Calculated properties

- gas-phase formation of MoO2(NH2NH)I and HI from MoO2I2 and N2H4 by protonolysis: transition-state theory with Eckart tunneling on CCSD(T)//ωB97X-D3(BJ) (remark: the same calculation in ωB97M-V missed its lab check on rates; its basis overbinds saddles with such heavy atoms, so the barrier is probably too low) log10 k at 100 °C (high-pressure limit, k in cm³ molecule⁻¹ s⁻¹) -16.2, log10 k at 200 °C (high-pressure limit, k in cm³ molecule⁻¹ s⁻¹) -16.0, log10 k at 300 °C (high-pressure limit, k in cm³ molecule⁻¹ s⁻¹) -15.9, log10 k at 400 °C (high-pressure limit, k in cm³ molecule⁻¹ s⁻¹) -15.7
- 4H-carborundum (P63mc), hydrogen–vacancy defect pair (H_i–Vac_C), in its lowest form at each charge: HSE06 (remark: not checked against measurements) lowest principal elastic dipole moment at charge 0 (positive sign: defect expands the lattice) -12.9 eV, median of the three elastic dipole tensor eigenvalues for the defect with charge 0 (positive when the crystal tends to expand) 7.2 eV, highest principal component of the elastic dipole tensor, P_max (charge state 0, positive for expansion of the host) 11.4 eV
- ullmannite-type PdSbSe, r2SCAN structure: LAK ρ₀λ product (constant mean free path approximation) 29.4 ×10⁻¹⁶ Ω m²
- bare CoSi2(111), ending in a Si-Co-Si trilayer, F atom (bonded to Si of the surface) of reacted WF6 (split into F5W (on Co and Si) and F (on Si)), coverage 0.91 per nm²: r2SCAN+rVV10 (remark: other products may be lower) interatomic distance of the F-Si bond (adsorbate to substrate) 1.62 Å, height h above the top non-H atom of the adsorbate-free slab 1.6 Å